Relaxed structures from a DFT study of interstitial Au in MgZn3Se4 (P-43m)

They can include metastable forms and reference structures, such as a clean host or a free molecule. Learned potentials proposed many of the starting structures, and made any amorphous part.

A periodic cell (AuMg12Se48Zn36, charge +1), relaxed in r2SCAN:
97
Lattice="5.7376 11.4751 5.7376 5.7376 5.7376 -11.4751 -5.7376 11.4751 -5.7376" pbc="T T T"
Se 1.453 18.688 -15.737
Se 1.472 15.74 -12.951
Se 4.226 18.717 -12.95
Se 4.268 24.438 -12.93
Zn 2.867 14.241 -11.619
Zn 2.889 20.224 -11.556
Mg 5.722 5.752 -11.47
Mg -0.002 17.171 -11.474
Se 4.556 15.52 -10.298
Se 1.336 18.913 -10.135
Se 4.258 10.004 -10.009
Se 1.468 12.953 -10.012
Se -1.48 15.738 -10.003
Se 7.217 18.712 -9.985
Se 4.273 21.522 -10.006
Zn 2.872 5.764 -8.601
Zn 5.724 8.608 -8.612
Zn 2.863 11.46 -8.612
Zn -0.14 14.24 -8.614
Zn 5.867 14.241 -8.603
Au 2.851 15.688 -8.622
Zn 2.884 18.123 -8.61
Zn 5.832 20.21 -8.636
Zn 2.871 22.99 -8.603
Zn 5.726 25.826 -8.621
Se 4.286 7.203 -7.193
Se 1.464 10.001 -7.216
Se 7.176 10.065 -7.247
Se -1.549 12.884 -7.169
Se 4.263 12.953 -7.212
Se 7.212 15.74 -7.217
Se 9.999 18.692 -7.209
Se 1.469 21.523 -7.201
Se 7.254 21.542 -7.197
Se 4.27 24.441 -7.202
Se 4.412 18.909 -7.064
Se 1.174 15.519 -6.92
Zn 2.864 8.602 -5.754
Mg 0.002 5.751 -5.745
Mg -0.008 11.458 -5.732
Mg 5.739 11.503 -5.731
Zn -2.896 14.355 -5.726
Zn 8.615 14.364 -5.719
Mg 5.746 17.164 -5.728
Mg -0.085 17.34 -5.659
Zn 8.598 20.078 -5.74
Mg 5.729 22.962 -5.745
Zn 2.876 14.253 -5.609
Zn 2.842 20.212 -5.643
Se 1.474 7.215 -4.281
Se -1.484 10.003 -4.267
Se 4.224 10.06 -4.296
Se 7.207 12.963 -4.267
Se -1.471 15.743 -4.261
Se 4.262 15.74 -4.254
Se 9.999 15.764 -4.26
Se 1.49 18.716 -4.256
Se 7.19 18.676 -4.281
Se 1.44 12.888 -4.197
Se 4.281 21.539 -4.218
Zn 2.853 5.741 -2.879
Zn 0.004 8.616 -2.892
Zn -2.883 11.478 -2.886
Zn -0.005 14.358 -2.862
Zn -2.823 17.215 -2.853
Zn 2.866 17.21 -2.857
Zn -0.017 20.089 -2.863
Zn 5.729 20.07 -2.866
Zn 5.649 8.747 -2.839
Zn 2.874 11.471 -2.827
Zn 5.754 14.353 -2.847
Zn 2.803 22.944 -2.848
Se 1.47 4.265 -1.485
Se -1.431 7.141 -1.545
Se 4.259 7.243 -1.503
Se 1.47 10.004 -1.468
Se 4.278 12.953 -1.467
Se 1.466 15.749 -1.472
Se 7.21 15.764 -1.473
Se 4.261 18.685 -1.47
Se 1.43 21.475 -1.454
Mg 0.073 11.605 -0.085
Mg 0.007 5.717 -0.006
Zn 2.871 8.623 0.001
Mg 5.724 11.495 0.013
Zn 2.874 14.343 -0.016
Zn 8.584 14.349 -0.009
Mg 0.011 17.236 -0.012
Zn 2.856 20.084 -0.01
Se 1.543 7.144 1.44
Se 4.279 15.731 1.432
Se 4.261 10.015 1.47
Se 7.197 12.949 1.464
Se 1.463 18.691 1.462
Zn 2.89 17.208 2.802
Zn 2.877 11.477 2.873
Zn 5.728 14.345 2.857

A periodic cell (AuMg12Se48Zn36, charge -1), relaxed in r2SCAN:
97
Lattice="5.7376 11.4751 5.7376 5.7376 5.7376 -11.4751 -5.7376 11.4751 -5.7376" pbc="T T T"
Se 1.192 18.9 -15.509
Zn 2.872 11.529 -14.338
Zn 0.004 14.374 -14.33
Se 1.505 15.782 -12.988
Se 4.314 12.885 -12.887
Se 4.19 24.354 -12.944
Mg 0.042 17.29 -11.556
Zn 2.867 8.624 -11.463
Mg -0.013 11.486 -11.452
Zn -2.868 14.347 -11.45
Zn 2.941 14.399 -11.546
Zn 2.886 20.115 -11.476
Mg 5.76 11.389 -11.434
Se 1.545 12.99 -10.118
Se -1.414 15.815 -10.114
Se 4.174 10.072 -9.954
Se 7.193 12.929 -10.005
Se 4.3 15.785 -10.026
Se 1.48 18.718 -10.014
Se 7.208 18.708 -10.001
Se 4.284 21.514 -9.999
Zn 0.209 14.524 -8.81
Zn 0.009 8.644 -8.577
Zn 8.553 11.404 -8.614
Zn 2.812 11.561 -8.575
Zn 5.733 14.357 -8.615
Zn 8.617 17.238 -8.582
Zn 2.938 17.294 -8.627
Zn 5.766 20.126 -8.599
Zn 2.878 22.975 -8.594
Zn -2.853 11.504 -8.462
Zn 5.524 8.77 -8.396
Se -1.192 13.159 -7.451
Se 1.438 10.065 -7.167
Se 4.263 12.986 -7.186
Se 1.57 15.818 -7.247
Se 7.204 15.756 -7.201
Se 4.303 18.741 -7.191
Se 10.02 18.693 -7.18
Se 1.472 21.499 -7.195
Se 7.215 21.519 -7.196
Se 4.276 24.437 -7.195
Se 4.148 7.235 -7.126
Se 7.157 10.071 -7.106
Mg -0.023 17.135 -5.777
Mg -0.019 5.774 -5.732
Zn -2.868 8.738 -5.718
Zn 2.794 8.652 -5.666
Mg -5.637 11.5 -5.719
Au -2.878 11.542 -5.746
Mg -0.124 11.523 -5.737
Mg 5.713 11.55 -5.667
Zn -2.856 14.16 -5.74
Zn 2.866 14.383 -5.711
Zn 8.621 14.372 -5.727
Mg 5.738 17.23 -5.733
Zn 2.87 20.108 -5.702
Se 1.457 12.959 -4.278
Se -1.507 15.697 -4.286
Se 10.019 15.775 -4.27
Se 1.456 18.614 -4.338
Se 7.193 18.703 -4.26
Se 1.51 7.142 -4.235
Se 4.257 10.03 -4.236
Se 7.216 12.994 -4.229
Se 4.274 15.779 -4.242
Se 4.253 21.508 -4.226
Se -1.274 9.836 -4.093
Zn -2.902 11.519 -3.026
Zn -0.151 19.915 -3.005
Zn 0.01 2.887 -2.853
Zn 2.917 5.662 -2.877
Zn 2.871 11.522 -2.857
Zn -0.006 14.358 -2.867
Zn 8.592 17.224 -2.882
Zn 5.739 8.616 -2.848
Zn 5.743 14.389 -2.83
Zn 2.872 17.257 -2.845
Zn 0.149 8.471 -2.722
Se 1.264 21.29 -1.628
Se 4.269 7.19 -1.472
Se -1.503 12.961 -1.502
Se 1.468 15.765 -1.463
Se 4.257 18.732 -1.45
Se 1.519 4.221 -1.445
Se 1.507 10.035 -1.43
Se 4.279 12.977 -1.444
Se 7.206 15.77 -1.443
Zn 2.86 8.586 -0.007
Mg -0.001 11.528 -0.031
Mg 5.748 11.49 0.032
Zn 2.875 14.38 0.02
Mg 0.013 17.252 0.004
Se 4.223 10.009 1.441
Se 7.227 12.951 1.508
Se 4.271 15.772 1.488
Se 1.476 18.728 1.475

A periodic cell (AuMg12Se48Zn36, net moment 1 μB), relaxed in r2SCAN:
97
Lattice="5.7376 11.4751 5.7376 5.7376 5.7376 -11.4751 -5.7376 11.4751 -5.7376" pbc="T T T"
Se 1.302 18.849 -15.605
Zn 0.006 14.385 -14.332
Se 1.495 15.781 -12.96
Se 4.281 12.906 -12.902
Se 4.216 24.398 -12.935
Zn 2.855 8.636 -11.474
Mg -0.014 11.502 -11.466
Zn 2.915 14.391 -11.505
Mg 0.035 17.274 -11.514
Zn 2.885 20.113 -11.467
Mg 5.754 11.441 -11.446
Se 1.511 12.981 -10.066
Se -1.437 15.797 -10.07
Se 4.207 10.066 -9.987
Se 7.199 12.95 -10.006
Se 4.29 15.777 -10.01
Se 1.484 18.715 -10.006
Se 7.199 18.715 -10.011
Se 4.278 21.521 -10.001
Zn 0.155 14.5 -8.748
Zn 2.855 5.759 -8.615
Zn 0.002 8.659 -8.589
Zn -2.869 11.52 -8.56
Zn 2.837 11.542 -8.578
Zn 8.571 11.459 -8.605
Zn 5.747 14.368 -8.605
Zn 2.91 17.268 -8.612
Zn 8.6 17.256 -8.595
Zn 0.014 20.103 -8.597
Zn 5.749 20.121 -8.6
Zn 2.877 22.985 -8.596
Zn 5.575 8.752 -8.461
Se -1.305 13.112 -7.343
Se 4.204 7.228 -7.162
Se 1.462 10.052 -7.179
Se 4.267 12.985 -7.193
Se 1.532 15.804 -7.214
Se 7.21 15.773 -7.205
Se 4.285 18.73 -7.196
Se 10.007 18.718 -7.201
Se 1.469 21.514 -7.201
Se 7.204 21.525 -7.206
Se 4.277 24.454 -7.204
Se 7.183 10.055 -7.147
Mg -0.015 17.187 -5.756
Zn 2.87 2.895 -5.743
Mg -0.022 5.775 -5.736
Zn 2.844 8.647 -5.692
Zn -2.861 8.68 -5.733
Au -2.868 11.466 -5.72
Mg -0.033 11.509 -5.719
Mg 5.727 11.536 -5.695
Zn -2.873 14.309 -5.74
Zn 2.878 14.381 -5.713
Zn 8.607 14.383 -5.722
Mg 5.738 17.242 -5.734
Zn 2.867 20.125 -5.728
Se 1.512 7.164 -4.256
Se 1.471 12.97 -4.263
Se -1.488 15.742 -4.269
Se 10.016 15.778 -4.266
Se 1.47 18.657 -4.315
Se 7.195 18.72 -4.258
Se 4.271 10.034 -4.248
Se 7.208 12.99 -4.24
Se 4.275 15.784 -4.249
Se 4.256 21.519 -4.248
Se -1.291 9.878 -4.113
Zn -0.137 19.954 -3.002
Zn -0.008 2.897 -2.879
Zn 2.914 5.707 -2.864
Zn -2.88 5.774 -2.881
Zn -2.859 11.497 -2.922
Zn 2.88 11.51 -2.858
Zn 0.005 14.374 -2.863
Zn 2.87 17.25 -2.851
Zn 5.737 14.387 -2.839
Zn 0.153 8.463 -2.718
Se 1.308 21.378 -1.616
Se 1.483 4.264 -1.469
Se 4.281 7.21 -1.474
Se -1.479 12.969 -1.485
Se 4.274 12.974 -1.451
Se 1.467 15.778 -1.463
Se 7.199 15.785 -1.451
Se 4.262 18.735 -1.462
Se 1.506 10.035 -1.434
Mg 0.022 0.035 -0.003
Zn 2.871 8.595 -0.006
Mg -0.001 11.509 -0.013
Mg 5.744 11.499 0.018
Zn 2.863 14.372 0
Mg 0.01 17.254 0.006
Se 4.228 10.033 1.442
Se 7.216 12.976 1.48
Se 4.259 15.775 1.468
Se 1.474 18.737 1.465

A periodic cell (AuMg12Se48Zn36, charge +1), relaxed in r2SCAN:
97
Lattice="5.7376 11.4751 5.7376 5.7376 5.7376 -11.4751 -5.7376 11.4751 -5.7376" pbc="T T T"
Zn 2.85 17.208 -14.332
Se 4.271 12.94 -12.931
Se 1.445 15.735 -12.938
Se 4.261 18.666 -12.941
Se 4.251 24.404 -12.938
Mg 0.015 17.293 -11.55
Mg 5.722 5.732 -11.455
Zn 2.893 14.386 -11.505
Mg 5.732 17.209 -11.467
Zn 2.884 20.095 -11.491
Se -1.762 15.977 -10.268
Se 1.599 12.748 -10.127
Se 4.31 9.968 -10.046
Se 7.205 12.93 -10.006
Se 4.264 15.736 -9.993
Se 1.483 18.693 -10.004
Se 4.274 21.485 -10.018
Se 7.2 24.397 -10
Zn 5.771 8.614 -8.629
Zn 2.958 11.347 -8.586
Zn 0.014 13.504 -8.611
Zn 5.746 14.331 -8.606
Au -0.022 15.943 -8.582
Zn 8.589 17.204 -8.607
Zn 2.999 17.318 -8.614
Zn 5.778 20.107 -8.646
Zn 2.864 22.931 -8.62
Zn 5.733 25.806 -8.617
Se 4.265 7.248 -7.258
Se 1.468 9.983 -7.213
Se 7.215 10 -7.214
Se 4.279 12.905 -7.218
Se 7.199 15.732 -7.208
Se 4.349 18.753 -7.19
Se 1.466 21.478 -7.204
Se 7.258 21.455 -7.241
Se 4.281 24.387 -7.214
Se -1.586 12.751 -7.1
Se 1.757 15.971 -6.938
Mg 5.72 22.837 -5.818
Zn 2.879 8.597 -5.738
Mg 0.018 11.366 -5.662
Mg 5.759 11.454 -5.729
Zn 8.592 14.33 -5.738
Zn -2.884 14.384 -5.714
Mg 5.749 17.204 -5.74
Mg -0.015 17.294 -5.653
Zn 8.617 20.05 -5.749
Zn 2.858 20.073 -5.743
Zn 2.958 14.209 -5.632
Se 1.385 7.284 -4.287
Se 4.268 10.001 -4.271
Se -4.257 12.938 -4.277
Se 1.449 12.91 -4.25
Se 7.203 12.937 -4.262
Se -1.455 15.739 -4.272
Se 4.282 15.74 -4.256
Se 9.998 15.723 -4.265
Se 7.215 18.669 -4.271
Se 4.271 21.457 -4.265
Se -1.519 9.98 -4.236
Se 1.473 18.73 -4.219
Zn -2.847 5.737 -2.882
Zn 2.731 5.849 -2.86
Zn 5.736 8.617 -2.87
Zn 2.876 11.455 -2.852
Zn -0.011 14.333 -2.857
Zn 5.735 14.332 -2.867
Zn -2.866 17.203 -2.872
Zn 2.856 17.204 -2.865
Zn 8.614 17.199 -2.876
Zn 5.74 20.042 -2.869
Zn 2.78 22.818 -2.89
Zn -0.035 8.644 -2.829
Zn -0.043 20.082 -2.845
Se 1.473 4.257 -1.487
Se 4.251 7.218 -1.467
Se 1.465 10.013 -1.455
Se 4.268 12.937 -1.472
Se 1.466 15.729 -1.477
Se 7.194 15.735 -1.478
Se 4.262 18.67 -1.468
Se 1.423 21.439 -1.43
Zn 8.512 14.212 -0.081
Mg 0.016 5.734 -0.011
Zn 2.846 8.62 0.021
Mg 5.713 11.452 -0.004
Zn 2.87 14.336 -0.008
Mg 0.002 17.208 -0.014
Mg 5.729 17.207 -0.002
Zn 2.857 20.049 0.009
Se 4.254 10.001 1.476
Se 1.473 12.936 1.453
Se 7.19 12.901 1.486
Se 4.277 15.734 1.462
Zn 5.718 14.331 2.866
Se 4.271 12.916 4.262

A periodic cell (AuMg6Se24Zn18, charge +1), relaxed in r2SCAN with forces of up to 0.20 eV/Å left:
49
Lattice="-5.7376 -5.7376 5.7376 -5.7376 5.7376 5.7376 -5.7376 0 -11.4751" pbc="T T T"
Se -9.988 -1.505 -7.203
Se -7.121 1.417 -7.248
Zn -8.159 3.145 -5.98
Au -10.547 2.501 -5.935
Zn -8.633 -2.895 -5.708
Mg -5.691 -0.034 -5.72
Se -9.991 -4.311 -4.269
Se -7.16 -1.531 -4.292
Se -12.953 4.243 -4.24
Se -10.271 1.119 -3.95
Zn -14.147 0.113 -3.047
Zn -11.392 -2.898 -2.877
Zn -2.852 -0.035 -2.872
Zn -5.677 2.81 -2.866
Zn -8.444 -0.148 -2.795
Zn -11.542 2.859 -2.752
Se -4.264 -1.484 -1.484
Se -7.179 1.454 -1.477
Se -9.988 4.246 -1.482
Se -9.964 -1.52 -1.443
Se -12.976 1.43 -1.39
Zn -8.568 -2.928 0.005
Mg -11.391 0.008 0.002
Mg -5.744 -0.044 -0.007
Mg -0.031 0.006 0.024
Zn -8.596 2.847 -0.024
Se -7.219 4.247 1.442
Se -9.974 -4.303 1.468
Se -7.184 -1.521 1.469
Se -12.849 -1.43 1.519
Se -4.29 1.419 1.47
Se -9.951 1.457 1.473
Zn -8.619 -0.093 2.826
Zn -5.78 2.818 2.789
Zn -5.723 -2.901 2.885
Zn -14.342 -0.003 2.886
Zn -2.893 -0.012 2.878
Zn -11.437 2.82 2.867
Se -7.21 -4.294 4.261
Se -9.997 -1.505 4.274
Se -12.912 1.438 4.262
Se -7.242 1.43 4.278
Zn -8.647 -2.952 5.711
Mg -5.829 -0.184 5.729
Mg -11.461 -0.035 5.734
Zn -8.634 2.876 5.735
Se -7.247 -1.616 7.216
Se -10 1.46 7.19
Se -10.041 -1.288 9.819

A periodic cell (AuMg6Se24Zn18, charge -1), relaxed in r2SCAN:
49
Lattice="-5.7376 -5.7376 5.7376 -5.7376 5.7376 5.7376 -5.7376 0 -11.4751" pbc="T T T"
Se -7.185 -1.46 -9.974
Zn -8.593 -0.044 -8.548
Se -10 -1.455 -7.137
Se -7.206 1.437 -7.136
Zn -8.542 -2.936 -5.764
Mg -11.475 -0.006 -5.682
Mg -5.73 -0.048 -5.704
Mg -11.43 -5.705 -5.637
Zn -8.482 2.787 -5.514
Se -12.837 -1.597 -4.287
Se -9.959 -4.236 -4.182
Se -7.205 -1.511 -4.249
Se -9.999 1.417 -4.172
Zn -2.867 -0.032 -2.918
Zn -11.454 -2.904 -2.777
Zn -8.605 -0.086 -2.832
Zn -11.557 2.791 -2.802
Zn -5.686 2.827 -2.79
Se -4.281 -1.482 -1.542
Se -13.038 1.39 -1.536
Se -7.217 1.419 -1.465
Se -10.07 4.258 -1.518
Se -9.999 -1.499 -1.395
Se -15.381 -1.272 -1.092
Mg -11.581 -0.003 -0.051
Zn -8.736 2.797 -0.104
Zn -8.577 -2.933 0.003
Mg -5.746 -0.073 -0.034
Se -4.17 1.295 1.347
Se -7.426 4.23 1.302
Se -10.086 1.424 1.422
Se -10.015 -4.282 1.472
Se -7.215 -1.491 1.459
Se -12.851 -1.481 1.603
Zn -5.109 3.526 1.828
Zn -8.707 -0.083 2.732
Zn -5.734 -2.81 2.924
Zn -14.322 -0.014 2.91
Zn -11.502 2.807 2.879
Se -7.121 -4.373 4.199
Se -9.941 -1.531 4.269
Se -12.894 1.405 4.321
Au -5.693 2.858 4.3
Se -7.489 1.241 4.435
Zn -8.477 -2.98 5.689
Zn -8.652 2.971 5.759
Mg -11.383 -0.06 5.858
Se -10.056 1.655 7.198
Zn -9.219 -0.565 7.94

A periodic cell (AuMg6Se24Zn18, net moment 1 μB), relaxed in r2SCAN with forces of up to 0.14 eV/Å left:
49
Lattice="-5.7376 -5.7376 5.7376 -5.7376 5.7376 5.7376 -5.7376 0 -11.4751" pbc="T T T"
Se -7.27 1.448 -7.199
Zn -8.575 -2.916 -5.944
Mg -5.659 0.085 -5.797
Zn -8.595 2.963 -5.763
Mg -11.283 -0.155 -5.573
Se -10.01 -4.48 -4.277
Se -6.959 -1.469 -4.306
Se -9.989 1.626 -4.278
Au -9.581 -1.864 -3.888
Zn -2.841 -0.04 -2.855
Zn -8.579 0.187 -2.857
Zn -11.46 2.96 -2.868
Zn -11.661 -2.852 -2.836
Se -12.899 1.434 -1.555
Se -7.203 -4.254 -1.48
Se -4.196 -1.503 -1.428
Se -7.148 1.496 -1.44
Se -9.962 4.256 -1.42
Se -10.058 -1.449 -1.253
Zn -8.576 -2.891 0.046
Mg -5.712 -0.05 -0.018
Zn -8.575 2.86 0.048
Mg -11.498 0.111 0.093
Se -4.295 1.47 1.423
Se -9.957 -4.292 1.498
Se -12.891 -1.474 1.472
Se -7.187 -1.466 1.463
Se -1.478 -1.466 1.451
Se -9.919 1.453 1.531
Se -7.167 4.25 1.493
Zn -11.429 -2.878 2.844
Zn -5.748 -2.894 2.814
Zn -2.891 0.012 2.781
Zn -14.294 -0.07 2.898
Zn -8.519 -0.01 2.926
Zn -11.383 2.844 2.908
Zn -5.74 2.804 2.893
Se -4.265 -1.471 4.134
Se -7.211 -4.254 4.248
Se -10.018 -1.447 4.242
Se -7.079 1.364 4.364
Zn -8.664 -2.878 5.684
Mg -11.494 -0.009 5.72
Zn -8.533 2.793 5.728
Mg -5.79 5.691 5.669
Se -7.327 -1.47 7.165
Se -10.023 1.466 7.16
Zn -8.665 0.007 8.556
Se -10.018 -1.463 9.961

A periodic cell (AuMg6Se24Zn18, net moment 1 μB), relaxed in r2SCAN:
49
Lattice="-5.7376 -5.7376 5.7376 -5.7376 5.7376 5.7376 -5.7376 0 -11.4751" pbc="T T T"
Se -7.183 -1.469 -9.958
Zn -8.584 -0.01 -8.584
Se -9.98 -1.444 -7.179
Se -7.193 1.465 -7.222
Zn -8.638 -2.9 -5.752
Mg -5.749 -0.009 -5.753
Zn -8.649 2.803 -5.782
Mg -11.463 0.009 -5.726
Se -10.059 -4.285 -4.299
Se -7.236 -1.48 -4.33
Se -9.988 1.434 -4.243
Zn -11.533 -2.866 -2.926
Zn -2.759 0.087 -2.94
Zn -11.506 2.788 -2.867
Zn -5.775 2.892 -2.863
Zn -8.564 -0.059 -2.831
Se -10.098 -1.466 -1.519
Se -4.074 -1.336 -1.462
Se -12.989 1.432 -1.468
Se -7.201 1.482 -1.46
Se -10.086 4.183 -1.456
Au -6.543 -2.152 -0.739
Zn -8.794 -3.023 -0.154
Mg -11.509 -0.01 0.004
Mg -0.042 -0.014 -0.015
Zn -8.605 2.866 -0.011
Mg -5.674 0.146 0.097
Se -12.968 -1.551 1.387
Se -10.036 -4.268 1.475
Se -10.008 1.456 1.463
Se -4.202 1.538 1.536
Se -7.199 4.244 1.463
Se -7.2 -1.315 1.699
Zn -14.525 -0.23 2.705
Zn -11.518 2.81 2.749
Zn -5.71 -2.806 2.904
Zn -5.752 2.88 2.897
Zn -8.678 0.087 3.016
Se -13.083 1.099 4.112
Se -7.174 -4.226 4.267
Se -10.038 -1.486 4.293
Se -7.2 1.514 4.333
Se -4.284 4.276 4.274
Zn -8.592 -2.854 5.72
Mg -11.504 -0.012 5.737
Zn -8.584 2.925 5.779
Se -7.235 -1.437 7.18
Se -10.044 1.504 7.189
Zn -8.654 0.003 8.581

A periodic cell (AuMg6Se24Zn18, net moment 1 μB), relaxed in r2SCAN:
49
Lattice="-5.7376 -5.7376 5.7376 -5.7376 5.7376 5.7376 -5.7376 0 -11.4751" pbc="T T T"
Mg -5.756 -0.02 -11.442
Zn -8.571 -0.042 -8.621
Se -7.241 1.465 -7.208
Zn -8.663 -2.837 -5.767
Zn -8.616 2.917 -5.81
Mg -5.747 0.081 -5.708
Se -10.001 1.5 -4.392
Se -10.019 -4.245 -4.298
Se -7.183 -1.483 -4.292
Se -12.86 4.215 -4.188
Zn -8.535 0.031 -3.038
Zn -11.541 -2.919 -2.907
Zn -5.739 -2.787 -2.769
Zn -2.853 0.027 -2.814
Zn -11.329 2.748 -2.716
Se -7.188 -4.244 -1.455
Se -10.078 -1.62 -1.45
Se -6.934 1.552 -1.501
Se -9.996 4.423 -1.455
Se -4.212 -1.441 -1.411
Se -13.027 1.469 -1.446
Au -9.598 1.072 -1.041
Zn -8.593 -2.881 0.012
Mg -5.681 0.014 0.047
Zn -8.5 3.078 -0.009
Mg -11.621 -0.044 0.084
Se -9.955 -4.264 1.492
Se -13.007 -1.503 1.53
Se -7.211 -1.44 1.465
Se -4.218 1.479 1.497
Se -7.149 4.325 1.52
Se -10.056 1.501 1.629
Zn -11.327 -2.755 2.821
Zn -5.746 -2.856 2.86
Zn -8.564 0.041 2.894
Zn -14.346 0.088 2.859
Zn -5.693 2.862 2.88
Se -4.293 -1.443 4.246
Se -7.18 -4.252 4.293
Se -9.939 -1.414 4.301
Se -7.18 1.512 4.272
Zn -8.584 -2.862 5.748
Mg -11.448 0.034 5.732
Mg -5.765 0 5.715
Zn -8.539 2.899 5.782
Se -7.222 -1.437 7.214
Se -10.009 1.517 7.187
Zn -8.646 0.04 8.582
Se -10.019 -1.42 9.987

A periodic cell (AuMg6Se24Zn18, charge +1), relaxed in HSE06:
49
Lattice="-5.7376 -5.7376 5.7376 -5.7376 5.7376 5.7376 -5.7376 0 -11.4751" pbc="T T T"
Se -7.331 1.389 -7.191
Zn -8.622 -3.001 -5.869
Mg -5.692 0.112 -5.783
Zn -8.594 2.986 -5.829
Mg -11.463 -0.069 -5.721
Se -6.923 -1.74 -4.547
Se -10.14 1.677 -4.396
Se -10.007 -4.305 -4.262
Se -4.291 1.399 -4.15
Zn -11.615 -3.013 -2.877
Au -8.64 -1.61 -2.881
Zn -8.592 0.854 -2.866
Zn -2.865 -0.044 -2.773
Zn -11.57 2.989 -2.848
Se -12.923 1.399 -1.571
Se -7.208 -4.302 -1.455
Se -4.279 -1.523 -1.439
Se -10.018 4.283 -1.444
Se -7.064 1.674 -1.322
Se -10.309 -1.749 -1.168
Mg -5.746 -0.072 0.005
Zn -8.596 -3 0.14
Mg -11.523 0.114 0.066
Zn -8.617 2.98 0.107
Se -1.522 -1.421 1.447
Se -4.319 1.45 1.441
Se -12.931 -1.455 1.465
Se -7.189 -1.521 1.473
Se -9.889 1.397 1.472
Se -7.183 4.315 1.533
Zn -2.977 -0.041 2.844
Zn -5.741 -2.928 2.873
Zn -11.376 -2.746 2.868
Zn -14.343 -0.032 2.879
Zn -8.501 -0.034 2.908
Zn -11.351 2.733 2.894
Zn -5.735 2.848 2.876
Se -7.207 -4.286 4.294
Se -4.296 -1.523 4.278
Se -9.952 -1.415 4.309
Se -7.152 1.451 4.312
Zn -8.619 -2.907 5.739
Zn -8.593 2.831 5.746
Mg -5.745 5.728 5.733
Mg -11.469 -0.007 5.759
Se -7.197 -1.525 7.191
Se -10.005 1.454 7.194
Zn -8.61 -0.043 8.522
Se -10.029 -1.419 9.956

A periodic cell (AuMg6Se24Zn18, net moment 1 μB), relaxed in HSE06 with forces of up to 0.11 eV/Å left:
49
Lattice="-5.7376 -5.7376 5.7376 -5.7376 5.7376 5.7376 -5.7376 0 -11.4751" pbc="T T T"
Zn -8.607 -0.008 -8.597
Se -7.235 1.473 -7.177
Mg -11.443 -5.702 -5.76
Mg -5.739 0.003 -5.751
Zn -8.61 -2.874 -5.739
Mg -11.471 0.006 -5.734
Zn -8.602 2.921 -5.741
Se -7.195 -1.466 -4.285
Se -9.978 1.475 -4.303
Se -10.139 -4.115 -4.153
Zn -11.364 3.003 -3.005
Zn -8.6 -0.007 -2.887
Zn -2.822 -0.039 -2.865
Zn -11.594 -2.719 -2.73
Zn -5.587 2.703 -2.734
Se -12.822 1.607 -1.585
Se -7.18 -4.25 -1.477
Se -4.251 -1.482 -1.479
Se -9.976 4.334 -1.507
Se -10.002 -1.407 -1.418
Se -7.204 1.404 -1.432
Zn -8.634 2.863 -0.057
Zn -8.607 -2.875 -0.011
Mg -5.735 -0.07 -0.001
Au -14.347 -0.031 0.016
Mg -11.508 0.031 0.025
Se -1.468 -1.415 1.414
Se -4.264 1.408 1.426
Se -7.226 4.248 1.403
Se -9.955 -4.331 1.455
Se -7.222 -1.482 1.471
Se -10.004 1.476 1.455
Se -12.766 -1.606 1.605
Zn -5.876 2.711 2.729
Zn -14.294 0.036 2.819
Zn -5.752 -2.86 2.877
Zn -8.648 -0.036 2.855
Zn -11.459 2.878 2.852
Se -4.435 4.145 4.129
Se -7.203 -4.264 4.273
Se -9.98 -1.489 4.327
Se -4.278 -1.464 4.277
Se -7.25 1.411 4.272
Mg -11.475 0.002 5.732
Zn -8.602 2.863 5.738
Zn -8.572 -2.875 5.783
Se -7.238 -1.398 7.233
Se -10.034 1.489 7.203
Zn -8.658 0.038 8.643

A periodic cell (AuMg6Se24Zn18, charge -1), relaxed in HSE06 with forces of up to 0.12 eV/Å left:
49
Lattice="-5.7376 -5.7376 5.7376 -5.7376 5.7376 5.7376 -5.7376 0 -11.4751" pbc="T T T"
Zn -8.59 -0.009 -8.59
Se -10.004 -1.466 -7.188
Se -7.258 1.491 -7.15
Mg -5.741 0.004 -5.763
Zn -8.611 -2.95 -5.737
Mg -11.466 0.007 -5.722
Zn -8.6 3.014 -5.74
Se -7.205 -1.469 -4.297
Se -9.952 1.491 -4.328
Se -10.202 -4.03 -4.098
Zn -11.34 3.038 -3.04
Zn -2.788 -0.055 -2.862
Zn -8.615 -0.009 -2.893
Zn -11.621 -2.678 -2.698
Zn -14.411 0.054 -2.734
Zn -5.563 2.668 -2.706
Se -12.762 1.686 -1.64
Se -7.185 -4.253 -1.488
Se -4.238 -1.497 -1.485
Se -9.954 4.376 -1.538
Se -10.02 -1.367 -1.379
Se -7.206 1.374 -1.412
Zn -8.669 2.859 -0.092
Zn -8.624 -2.879 -0.023
Mg -5.735 -0.106 -0.002
Mg -17.083 0.047 -0.027
Au -14.348 -0.02 0.011
Mg -11.606 0.038 0.036
Se -1.453 -1.376 1.375
Se -4.261 1.374 1.406
Se -10.031 1.468 1.443
Se -7.243 4.223 1.366
Se -9.93 -4.365 1.459
Se -7.234 -1.497 1.478
Se -12.694 -1.673 1.669
Zn -14.283 0.053 2.718
Zn -5.896 2.677 2.699
Zn -11.467 2.88 2.844
Zn -5.744 -2.857 2.887
Zn -8.682 -0.051 2.852
Se -4.509 4.083 4.069
Se -7.179 -4.274 4.287
Se -7.273 1.378 4.264
Se -9.962 -1.514 4.365
Mg -11.475 0 5.731
Zn -8.585 2.858 5.749
Zn -8.537 -2.88 5.819
Se -10.032 1.488 7.213
Se -7.262 -1.351 7.262
